Calculated properties

crystal, symmetry, case, theory, result
CuHfP2, P4/nmm, "Zn_Cu defect, substitution level 1/8", DFT (r2SCAN), length of lattice vector a 3.581 Å; c 9.297 Å; average distance from the dopant site to its 8 nearest neighbors 2.497 Å; change in average atomic volume 0.659 %
wurtzite MgTe, -, "Cr_Mg defect, substitution level 1/18", hybrid DFT (HSE06), length of lattice vector a 4.588 Å; c 7.392 Å; average distance from the dopant site to its 4 nearest neighbors 2.765 Å; change in average atomic volume -0.260 %
Cu2Ni3Ge2, R-3m, -, DFT (r2SCAN), length of lattice vector a 3.964 Å; c 18.67 Å
CoGa2Ir, P4/mmm, "Cu_Co defect, substitution level 1/8", DFT (PBEsol), length of lattice vector a 2.962 Å; c 5.798 Å; average distance from the dopant site to its 8 nearest neighbors 2.521 Å; change in average atomic volume 0.664 %